Computed values

Within hybrid DFT (HSE06), the (100) surface of ThGeO4 (I41/amd) (ending in O over ThGeO2, from the bulk band edges) is found to have an electron affinity χ of 2.51 eV.
The (21-34) facet of La₃RhO₆ (R-3) (La₃RhO₆-terminated, with La₃RhO₆ beneath, from the bulk band edges) was studied in hybrid DFT (HSE06), where its electron affinity χ equals 0.92 eV.
The (011) surface of ThSe2 (Pnma) (ending in Se over Se and Th, from the bulk band edges) was studied in r2SCAN+rVV10, where its electron affinity χ equals 4.61 eV.
The (20-1) facet of Ca₄Al₂Si₂O₁₁ (C2) (terminated by half a plane of Ca, with O beneath, from the bulk band edges) was studied in hybrid DFT (HSE06), where its electron affinity χ equals -0.21 eV.
The (10-11) surface of BiRu2O6 (P-31m) (ending in O over O and Ru, from the bulk band edges) was studied in DFT (r2SCAN), where its electron affinity χ equals 5.73 eV.
The (001) facet of ordered Hf₀.₅Ti₀.₅O₂ (I4₁/a) (terminated by 2 O, with HfTi beneath, from the bulk band edges) was studied in DFT (r2SCAN), where its electron affinity χ equals 4.25 eV.
The (100) facet of Ag₃SbSe₂S₂ (C2) (Ag-terminated, with Se beneath, from the bulk band edges) was studied in hybrid DFT (HSE06), where its electron affinity χ equals 4.74 eV.
The (001) facet of ordered Ge₀.₃₁₂₅Si₀.₆₈₇₅ (P1) (Si-terminated, with Ge, Si and Ge beneath, from the bulk band edges) was studied in DFT (r2SCAN), where its electron affinity χ equals 4.11 eV.
Within DFT (r2SCAN), the (01-12) facet of CaCN₂ (R-3m) (N-terminated, with CaC beneath, from the bulk band edges) is found to have an electron affinity χ of 0.94 eV.
Within hybrid DFT (HSE06), the (11-20) facet of NaMn(CN)₃ (R-3) (terminated by N (out of CN₂), with C, N, CN (out of CN₂), C, Na₂Mn₂, C and CN₂ beneath, from the bulk band edges) is found to have an electron affinity χ of 4.47 eV.
Within hybrid DFT (HSE06), the (100) facet of GaNbO₄ (C2/m) (O-terminated, with Nb beneath, from the bulk band edges) is found to have an electron affinity χ of 5.86 eV.
Within hybrid DFT (HSE06), the (110) surface of Cs2TaCl6 (Fm-3m) (ending in 2 Cl over Cs2TaCl2, from the bulk band edges) is found to have an electron affinity χ of 3.66 eV.
The (010) surface of Sr3NiScO6 (C2/c) (ending in 2 Sr over 2 O, from the bulk band edges) was studied in r2SCAN+U, where its electron affinity χ equals 2.22 eV.
The (11-20) facet of Ba₅In₂Al₂IrO₁₃Cl (P6₃/mmc) (terminated by 4 O, with Ba₅In₂Al₂IrO₅Cl beneath, from the bulk band edges) was studied in DFT (r2SCAN), where its electron affinity χ equals 4.85 eV.
The (011) facet of Li₂CuO₂ (Immm) (Li-terminated, with O beneath, from the bulk band edges) was studied in hybrid DFT (HSE06), where its electron affinity χ equals 0.78 eV.
The (310) facet of La₂CrO₆ (C2/c) (O-terminated, with 4 O beneath, from the bulk band edges) was studied in DFT (r2SCAN), where its electron affinity χ equals 4.50 eV.